Computed values

When Sb substituting for As at the Ga core of the Lomer edge dislocation in gallium monoarsenide (GaAs) (F-43m) (Burgers vector 1/2⟨110⟩, line along ⟨110⟩, glide plane (001), core structure: 5/7 ring, one defect per 16.0 Å of line) is calculated with HSE06 on r2SCAN geometries (remark: not checked against measurements; the crystal between the cell's cores is strongly sheared), the most stable charge state (at the core, Fermi level 47% of the way up the gap) is 0.00 e and the most stable charge state (in the bulk, Fermi level 47% of the way up the gap) is 0.00 e.
When a pair made of Li at the Zn position and Li at the Zn position (Li_Zn–Li_Zn) in indium gallium zinc oxide (InGaZnO4) (P2/m) (Ga and Zn ordered in rows, charge -1, spin 1/2, about Cs symmetry, nucleus: Zn with 4 O at 1.96 to 2.03 Å, 4.11 Å from the atom with the most spin, mean of 2 alike) is calculated with r2SCAN on HSE06 geometries (remark: the isotropic part lacks core polarization), the isotropic ⁶⁷Zn hyperfine coupling a is -1.69 MHz and the axial ⁶⁷Zn hyperfine coupling b (A∥ = a + 2b) is 0.32 MHz.
We ran r2SCAN on interstitial Cl at the perfect screw dislocation in elemental silicon (Si) (Fd-3m) (Burgers vector 1/2⟨110⟩, line along ⟨110⟩, core structure: glide set, reconstructed with a double period, one defect per 15.4 Å of line) (remark: this method missed its lab check) and found that its binding energy to the dislocation (positive if they attract, Fermi level 0.21 eV above the valence band) is 2.78 eV and its binding energy to the dislocation (positive if they attract, Fermi level 0.57 eV above the valence band) is 2.78 eV.
We ran ωB97M-V//ωB97X-D3(BJ) on the gas-phase dissociation Si(OMe)3(Me-amd) → Si(OMe)2(Me-amd) + OCH3 (Me-amd: N,N'-dimethylacetamidinato) (remark: not checked against measurements) and found that its bond dissociation energy at 0 K is 4.71 eV.
We ran PBEsol on a substitutional silver impurity at the Σ5 (310)[001] symmetric tilt grain boundary in face-centered cubic copper (one Ag atom per 0.20 nm² of GB area, tension normal to the GB at 0 K, lateral lattice parameters fixed, 40-site bicrystal, minimum width 3.6 Å, GB spacing 12 Å) (remark: not checked against measurements; usually a few % past an instability) and found that its ideal tensile strength (the highest normal stress) is 17.9 GPa.
We ran PBEsol on r2SCAN geometries on bismuth in place of an titanium atom in amorphous Ti42Si8N50 (mean of the per-site values) (remark: not checked against measurements; a learned potential made the glass; some hops don't start from their lowest state; sites were chosen for an easy hop of the host's atom) and found that its barrier to hop into a neighbouring Ti vacancy is 0.38 eV.
We ran HSE06 on C on O's site in hexagonal La2O3 (P-3m1) (net spin 0 μB at charge +4 and 1 μB at charge +3, in a metastable form at charge +4) (remark: one charge is never the lowest (negative U); the host also self-traps holes; such values missed their lab check) and found that its emission width at 0 K (hole capture at charge +3) is 0.50 eV.
We ran r2SCAN on an O atom (of a hydroxyl; neighbours Zn at 1.94 Å (which has 5 O), Zn at 1.97 Å (5 O); H at 0.966 Å; 0.97 Å from the defect) at interstitial H (charge -1; as a hydroxyl; nearest metals Zn at 2.3 Å, Zn at 2.4 Å, Ga at 2.7 Å, Zn at 2.9 Å and Ga at 3.0 Å) in In-Ga-Zn oxide (amorphous, 2:1:3 metal atomic ratio) (remark: not checked against measurements; a learned potential made the glass; it may ionize in a larger cell; metals trap two of the electrons, and in HSE06 such forms are almost never as stable as charge +1; without the cell's charged background, about 0.2 eV higher per unit of positive charge; with the core hole its sign may differ) and found that its initial-state O 1s binding-energy shift (relative to its element's mean in the defect-free film) is -0.18 eV and its initial-state O 1s binding-energy shift (relative to the same atom without the defect) is -0.34 eV.
We ran r2SCAN with half a core hole on an O atom (neighbours Ga at 1.89 Å (which has 4 O), Ga at 1.92 Å (5 O), Ga at 1.94 Å (5 O)) in amorphous Ga-Zn oxide (Ga:Zn = 5:1) (defect-free, quenched sample 7, 1 eV broadening, energy scale calibrated to ZnO's measured peak) (remark: such values missed their lab check; a learned potential made the glass) and found that its onset of the O K-edge absorption (where the cross-section reaches 0.25 Mb) is 532.81 eV, its centroid of the O K-edge absorption (over 528 to 548 eV) is 539.28 eV, its peak energy of the O K-edge absorption (1st of 3 peaks) is 534.5 eV, its peak energy of the O K-edge absorption (2nd of 3 peaks) is 539.7 eV and its peak energy of the O K-edge absorption (3rd of 3 peaks) is 545.1 eV.
We ran RPBE//rev-vdW-DF2 on the reaction Cu(P(CH3)3)(Cp)* → Cu(Cp)* + P(CH3)3* on Al-terminated θ-CuAl2(001) precovered with 6.0 C2H5 per nm² (1.83 nm² cell) (remark: the surface itself rearranges; it may split as it lands; the layer rearranges into a higher form than its reference, and a lower one may exist; the search may have missed a lower arrangement of the layer; getting through the layer probably has a higher barrier; the reactant is unbound in this method, so this means little) and found that its activation barrier from the adsorbed reactant is 3.31 eV.
When the reaction O-WCl5* + NH3 → O-WCl4(NH2)* + HCl (co-reactant's ligand exchange; following O-H* + WCl6 → O-WCl5* + HCl; the grafted W is bonded to one O of the surface) on (101)-oriented alpha-cristobalite SiO2 with a silanol number of 4.9 OH/nm2 (all single silanols) (1.63 nm² supercell) is calculated with transition-state theory on rev-vdW-DF2//r2SCAN+rVV10 (remark: r2SCAN+rVV10 missed its lab check on barriers), the log10 of the rate of crossing the barrier in s⁻¹ (from the gas at 1 Torr, per free site, 100 °C) is -3.7, the log10 of the rate of crossing the barrier in s⁻¹ (from the gas at 1 Torr, per free site, 200 °C) is -2.3, the log10 of the rate of crossing the barrier in s⁻¹ (from the gas at 1 Torr, per free site, 300 °C) is -1.4, the log10 of the rate of crossing the barrier in s⁻¹ (from the gas at 1 Torr, per free site, 400 °C) is -0.8, the log10 of the rate constant of crossing the barrier in s⁻¹ (from the adsorbed state, 100 °C) is -2.4 and the log10 of the rate constant of crossing the barrier in s⁻¹ (from the adsorbed state, 200 °C) is 0.7.
When AlF3(ads) → AlF2(ads) + F(ads) on Al-terminated D023-ZrAl3(110) is calculated with optB88-vdW//rev-vdW-DF2 (remark: the same calculation in rev-vdW-DF2 missed its lab check), the activation barrier from the adsorbed reactant is 0.55 eV and the energy of the transition state relative to the gas-phase reactant is -1.76 eV.
We ran harmonic transition-state theory on optB88-vdW//rev-vdW-DF2 on the reaction NiCp(NO)* → Ni(cyclo[CCHCHCHCH])(NO)* + H* on Al/Ni-terminated NiAl(110) precovered with 10.7 H per nm² (surface cell area 0.94 nm²) (remark: the same calculation in rev-vdW-DF2 missed its lab check on clean surfaces' barriers; the layer rearranges into a higher form than its reference, and a lower one may exist; the barrier may be too high, as the path starts above the reactants' lowest state; may be too fast, as any rise to the separated fragments isn't counted) and found that its log10 of the forward rate constant in s⁻¹ (200 °C) is -11.0, its log10 of the forward rate constant in s⁻¹ (300 °C) is -7.0 and its log10 of the forward rate constant in s⁻¹ (400 °C) is -4.2.
When Rh diffusion by exchange with a vacancy in tungsten hemicarbide (W2C) (P-31m) (substitutional on the W site, paired with V_W) is calculated with r2SCAN (remark: this method missed its lab check), the activation energy of diffusion at a fixed vacancy concentration is 2.66 eV.
When interstitial Pt (Pt_i) in orthorhombic diantimony triselenide (Pnma) is calculated with r2SCAN+rVV10 with HSE06 band edges (remark: a lower state may be missing; spin-orbit coupling matters here, and is left out; less sure for a partly filled d or f shell), the transition level above valence band (+4/+2) is 0.56 eV, the transition level below conduction band (+4/+2) is 0.85 eV, the transition level above valence band (+2/0) is 0.57 eV, the transition level below conduction band (+2/0) is 0.84 eV, the transition level above valence band (0/-2) is 0.86 eV and the transition level below conduction band (0/-2) is 0.55 eV.
When Ta_Hf point defect close to the interface of amorphous HfO2 on amorphous SiO2 (7-coordinated site (all O) in amorphous HfO2, 0.1 Å away from interface 2) is calculated with HSE06 (remark: one site in one model; this method missed its lab check), the isotropic Ta-181 hyperfine coupling of the atom with the most spin (charge state -4) is 321.7 MHz.
When the reaction TiI4* + H* → TiI3* + HI* on Al-terminated Al3Ti(110) precovered with 17.1 H per nm² (surface cell area 1.4 nm²) is calculated with RPBE//rev-vdW-DF2 (remark: the surface itself rearranges; the layer rearranges into a higher form than its reference, and a lower one may exist; close to its periodic image, so may depend on the cell's size; the search may have missed a lower arrangement of the layer; the clean surface's value is doubtful), the energy of the transition state less that on the clean surface, both relative to the gas is 1.29 eV.
We ran r2SCAN+rVV10 on one N2 molecule in Y2O3 glass (most favorable site in one cell, center to nearest glass atom 1.04 Å before insertion, shortest contact after insertion 2.46 Å for N–Y, no thermal motion) (remark: a learned potential made the glass; bonds of the glass change) and found that its harmonic wavenumber of the guest with the glass held still (highest mode) is 2440 cm-1, its harmonic wavenumber of the guest with the glass held still (2nd highest mode) is 330 cm-1, its harmonic wavenumber of the guest with the glass held still (3rd highest mode) is 300 cm-1, its harmonic wavenumber of the guest with the glass held still (4th highest mode) is 230 cm-1, its harmonic wavenumber of the guest with the glass held still (5th highest mode) is 170 cm-1 and its harmonic wavenumber of the guest with the glass held still (6th highest mode) is 110 cm-1.
We ran r2SCAN+rVV10 on Ruddlesden-Popper Sr5Ti4O13 with 2 Ti replaced by Zr per 2 formula units (lowest arrangement found, stress-free, space group Cc) (remark: not checked against measurements) and found that its share of O in the valence band edge is 0.96 and its share of Ti in the conduction band edge is 0.95.
We ran PBEsol ΔSCF on HSE06+D3(BJ) geometries on an S atom (bonded to 3 W at 2.38 to 2.39 Å; 3.0 Å from the defect's centre; 1.6 Å into the monolayer WS2 from the interface) at an O dangling bond (backed by two Hf) with Cl in place of the O (charge 0; 1.0 Å into the amorphous HfO2 from the interface) in a stack of a-HfO2 on monolayer WS2 (remark: atoms' shifts narrowly missed their lab check; one small model of the interface) and found that its core-level S 2p binding-energy shift (relative to the same atom without the defect) is -0.11 eV, its initial-state part of the S 2p shift (relative to the same atom without the defect) is -0.12 eV and its final-state (screening) part of the S 2p shift (relative to the same atom without the defect) is 0.01 eV.
We ran HSE06-D3(BJ)//r2SCAN+rVV10 with a ωB97M-V cluster correction on the etch step (*N)2(*NH)Si(OH) + HF(g) + H2O(g) → (*N)(*NH)SiF(OH) + *NH + H2O(g) (HF breaking the Si-N back bond (to *N), with H2O as the proton's relay) on β-Si3N4(0001) surface with 6.0 OH groups and 6.0 NH groups per nm² (1.50 nm² surface cell) (remark: r2SCAN+rVV10 missed its lab check on barriers; a higher saddle may lie on the way; the saddle covers only a later part of the step; the saddle covers only part of the step; the surface is metastable, as it has a lower form) and found that its reverse barrier (from the adsorbed products) is 0.74 eV.
When 4L InSe (AbbA BccB AbbA BccB stacking) (sites labeled bottom to top, uppercase for anions and lowercase for cations) is calculated with optB86b-vdW (remark: not checked against measurements; sensitive to the choice of valence shells), the interlayer binding energy (per interface) is 18.83 meV/Å².
We ran r2SCAN on AlN (P63mc) at a doping level of 1.3×10²¹ cm⁻³ (2.78% substitution of Al by Sc) (periodic neutral impurities, r2SCAN lattice of the undoped host, spin-orbit coupling neglected) (remark: not checked against measurements) and found that its number of free carriers per dopant in the host's bands is 0.00.
When EtSH adsorbed on bare GaSb(110) (coverage 0.63 per nm², intact) is calculated with ωB97M-V//r2SCAN+rVV10 (remark: the same calculation in r2SCAN+rVV10 missed its lab check), the adsorption energy (negative if bound) is -0.99 eV.
We ran RPBE on diffusion of the Si self-interstitial along the coincidence interface of B20 CoSi(001) with N-terminated TiN(111) (6:15 surface unit cells, twist angle 0°, in-plane strain in TiN of 1.5% and -2.4%) (remark: the same calculation in r2SCAN missed its lab check; an idealized interface; the defect's lowest form includes an antisite, and might come apart; not relaxed in its magnetic state; the interface was relaxed in a higher electronic state) and found that its segregation energy from the same defect in bulk CoSi (negative if bound) is -5.38 eV.
We ran HSE06-D3(BJ) on r2SCAN+rVV10 geometries on one Cl atom on free-standing monolayer H-phase WS2 with the closest cross-face pair of S vacancies (remark: barely checked against measurements) and found that its binding energy (at its deepest site, against the free atom, positive if bound) is 3.59 eV, its energy relative to ½ Cl2 (at its deepest site) is -2.27 eV and its energy relative to an adatom on the pristine sheet (at its deepest site) is -2.82 eV.
We ran harmonic transition-state theory on r2SCAN+rVV10//rev-vdW-DF2 on the elementary step Al(CH3)2F* → Al(CH3)F* + CH3* on RuAl(110) with mixed Al/Ru termination (remark: the same calculation in rev-vdW-DF2 missed its lab check on barriers; the slab's lower magnetic state isn't used) and found that its log10 of the forward rate constant in s⁻¹ (200 °C) is 12.3, its log10 of the forward rate constant in s⁻¹ (300 °C) is 12.3, its log10 of the forward rate constant in s⁻¹ (400 °C) is 12.3, its log10 of the backward rate constant in s⁻¹ (300 °C, per site at unit coverages) is 9.7 and its log10 of the reaction probability per collision from the gas (300 °C) is 0.0.
We ran HSE06 ΔSCF on r2SCAN+rVV10 geometries on a Cl atom (in Cl3Ti; bonded to Ti, and to In of the surface) of reacted TiCl4 (split into Cl3Ti (on In and O) and Cl (on In)) on clean bixbyite In2O3(111) surface (at a coverage of 0.56/nm²) (remark: not checked against measurements; other products may be lower) and found that its core-level Cl 2p3/2 binding-energy shift (relative to Cl bonded to Ti in gaseous TiCl4) is -2.21 eV.
We ran LAK with a full core hole on r2SCAN geometries on an O atom (neighbours Ga at 1.97 Å (which has 5 O), In at 2.13 Å (7 O), In at 2.17 Å (5 O), Zn at 2.40 Å (5 O)) in In-Ga-Zn oxide (amorphous, 2:1:2 metal atomic ratio) (pristine structure from quench run 5, 1 eV line broadening, absolute energy scale set by the measured peak of ZnO) (remark: not checked against measurements; a learned potential made the glass) and found that its peak cross-section of the O K-edge absorption (1st of 2 peaks) is 0.99 Mb and its peak cross-section of the O K-edge absorption (2nd of 2 peaks) is 1.04 Mb.
We ran ωB97X-D3(BJ) on the transition state of the gas-phase silylation In(CH3)3 + Si2Cl6 → In(SiCl3)(CH3)2 + SiCl3CH3 (singlet path, step 1 of 2) and found that its In-C distance (bond that the reaction breaks) is 2.27 Å, its In-C Mayer bond order (bond that the reaction breaks) is 0.65, its Si-Si distance (bond that the reaction breaks) is 2.34 Å, its Si-Si Mayer bond order (bond that the reaction breaks) is 0.90, its In-Si distance (bond that the reaction forms) is 3.52 Å and its In-Si Mayer bond order (bond that the reaction forms) is 0.00.
When a primary knock-on boron atom in boron nitride (BN) (F-43m) (184-atom cell, T = 0 K, struck atom bound to 4 N atoms, initial momentum tilted about 3° from [110] and 38° from the direction of a bonding partner, B atom 2.5 Å forward along the recoil axis at a lateral offset of 0.1 Å) is calculated with r2SCAN molecular dynamics, the farthest excursion of the struck atom (after a recoil of 11.9 eV) is 1.16 Å, the farthest excursion of the struck atom (after a recoil of 14.3 eV) is 1.34 Å, the farthest excursion of the struck atom (after a recoil of 17.2 eV) is 1.55 Å, the farthest excursion of the struck atom (after a recoil of 20.6 eV) is 1.83 Å, the farthest excursion of the struck atom (after a recoil of 24.8 eV) is 2.37 Å and the farthest excursion of the struck atom (after a recoil of 27.1 eV) is 3.21 Å.
We ran r2SCAN+rVV10 on the band of the Hf-N stretch of N bonded to two C, Hf and Ru (mixed with the skeletal bend at N bonded to two C, Hf and Ru; one mode per cell) at the reacting site after the step Hf(NMe2)4 → Hf(NMe2)3* + NMe2* on Ru(0001), with a quarter layer of O in hcp hollows (2×2) (cell area 1.0 nm²) (remark: such values missed their lab check in r2SCAN+rVV10; the product may have lower forms) and found that its harmonic wavenumber is 524 cm-1 and its harmonic wavenumber with D in place of H is 465 cm-1.